DFT results

Formula; Symmetry; Theory; Absorption cross section per unit volume of a small sphere in water from 400 to 700 nm [μm²/μm³]; Absorption cross section per unit volume of a small sphere in water from 700 to 1350 nm [μm²/μm³]
Na5Sn2; R-3m, No. 166; r²SCAN; 11; 8.3
Ba2MgSn6; P-3m1, No. 164; r²SCAN; 12; 4.1
La2NiPdN; P4/mmm; r²SCAN; 20; 7.2
Tl5PaS6; C2/m; r2SCAN+rVV10; 8.3; 4.8
hcp Cd; P63/mmc, No. 194; r²SCAN; 5.2; 3.2
Ti2NbFe; P4/mmm, No. 123; r²SCAN; 11; 3.5
Ti2NbSi; Cmcm, No. 63; r²SCAN; 13; 4.6
PdInTe; F-43m, No. 216; r²SCAN; 10; 7.9
ScMgCu10; Pmmm; r²SCAN; 21; 3.2
Cu2ZnInS4; I-42m; r²SCAN; 3.1; 19
YMgGa4; Immm, No. 71; r²SCAN; 9.3; 3.6
Y2IrGa; P21/m, No. 11; r²SCAN; 21; 6.5